Calculated properties

Q: What does MACE-MPA-0 (machine-learned potential) give for CoLuH3 in Cmcm?
A: The lowest optical phonon at the zone centre (negative if imaginary) is 84.51 cm⁻¹.

Q: What does PET-OMAD-S (machine-learned potential) give for InCu2LaGe in P4/nmm?
A: The lowest optical phonon at the zone centre (negative if imaginary) is 38.14 cm⁻¹.

Q: What does PET-MAD-S 1.6 (machine-learned potential) give for GaAg2Sr2 in C2/c?
A: The lowest optical phonon at the zone centre (negative if imaginary) is 57.18 cm⁻¹.

Q: What does MACE-MPA-0 (machine-learned potential) give for NiNb4 in Fmmm?
A: The lowest optical phonon at the zone centre (negative if imaginary) is 65.02 cm⁻¹.

Q: What does GGA-PBEsol give for Ba2SrCa in P4mm?
A: The lowest optical phonon at the zone centre (negative if imaginary) is 56.62 cm⁻¹.

Q: What does PET-OMat-S (machine-learned potential) give for SrMgGa4 in P-6m2?
A: The lowest optical phonon at the zone centre (negative if imaginary) is 51.73 cm⁻¹.

Q: What does PET-OMat-S (machine-learned potential) give for Fe2Pt3 in Fdd2?
A: The lowest optical phonon at the zone centre (negative if imaginary) is 31.29 cm⁻¹.

Task: estimate the SevenNet-0 (machine-learned potential) result for GaCuOS in P2_1/c (remark: doubtful: it relaxed to a cell whose proportions differ from the given one's by over 8%).
Answer: lowest optical phonon at the zone centre (negative if imaginary) 32.36 cm⁻¹

Q: What does GGA-PBEsol give for PdCo4 in R-3m?
A: The lowest optical phonon at the zone centre (negative if imaginary) is 80.50 cm⁻¹.

Task: estimate the GGA-PBEsol result for Ni2Ru2Mo in I4mm.
Answer: lowest optical phonon at the zone centre (negative if imaginary) 115.1 cm⁻¹

Task: estimate the GGA-PBEsol result for AgLaSrSTe2 in Cmcm.
Answer: lowest optical phonon at the zone centre (negative if imaginary) 48.33 cm⁻¹

Q: What does GGA-PBEsol give for Ca4YSe5 in I4/m?
A: The lowest optical phonon at the zone centre (negative if imaginary) is 91.97 cm⁻¹.